Formula; System; Functional; Remark; Result
SiH2I on Si-terminated CoSi2(111) with a preadsorbed PF3 density of 1.8 × 10¹⁴ cm⁻²; surface cell area 1.12 nm²; rev-vdW-DF2; -; "q_ads (Bader) 0.00 e; ΔWF on adsorption 0.11 eV; harmonic ν_max of the adsorbate 2090 1/cm"
Ni(CH3CH(CH2)NC(CH3)NCH(CH3)CH3) adsorbed on Ni/Si-terminated NiSi(010) (axes b < a < c); -; rev-vdW-DF2; -; "q_ads (Bader) -1.44 e; ΔWF on adsorption, 1.73 nm² per adsorbate -1.11 eV; harmonic ν_max of the adsorbate 3154 1/cm"
Rh(hfac)(CO)2 adsorbed on Rh(211) precovered with 10.1 H per nm²; 1.78 nm² cell, hfac: hexafluoroacetylacetonate; rev-vdW-DF2; -; "q_ads (Bader) -1.08 e; ΔWF on adsorption 0.19 eV; harmonic ν_max of the adsorbate 3074 1/cm"
atomic H on Me-amd-precovered (2.4 nm⁻²) Ru(10-15); 1.69 nm² cell, Me-amd: N,N'-dimethylacetamidinate; rev-vdW-DF2; -; "q_ads (Bader) -0.27 e; ΔWF on adsorption 0.00 eV; harmonic ν_max of the adsorbate 1099 1/cm"
COOH on (CH3)3CN-precovered Mo(110) (2.9 (CH3)3CN/nm²); surface cell area 1.75 nm²; rev-vdW-DF2; -; "q_ads (Bader) -1.12 e; ΔWF on adsorption 0.00 eV; harmonic ν_max of the adsorbate 3447 1/cm"
Ta(NtBu)(NEt2)3 adsorbed on bare GaN(10-10); molecular adsorption, coverage 0.55 nm⁻²; r2SCAN+rVV10; partly dissociated, with a bond stretched by over 18%; "adsorbate net charge from Bader analysis 0.13 e; VL shift upon adsorption -1.05 eV"
CH2CH2OH adsorbed on Ir(111) with an Cl precoverage of 7.8 nm⁻²; surface cell area 1.03 nm²; rev-vdW-DF2; "the layer rearranges into a higher form than its reference, and a lower one may exist; the search may have missed a lower arrangement of the layer"; "q_ads (Bader) 0.05 e; ΔWF on adsorption -0.40 eV; harmonic ν_max of the adsorbate 3128 1/cm"
Si3H8 adsorbate on a tetragonal WSi2(112) slab with Si termination and a pre-existing Br adlayer of 6.4 atoms nm⁻²; surface cell area 1.24 nm²; rev-vdW-DF2; "the surface itself rearranges; the layer has a lower arrangement that the search missed"; "q_ads (Bader) 0.00 e; ΔWF on adsorption 0.01 eV; harmonic ν_max of the adsorbate 2166 1/cm"
SiFI2 adsorbed on Ti5Si3(0001) exposing both Si and Ti atoms; -; rev-vdW-DF2; the program warned about an electronic state; "q_ads (Bader) -0.87 e; ΔWF on adsorption, 1.44 nm² per adsorbate 0.01 eV; harmonic ν_max of the adsorbate 675 1/cm"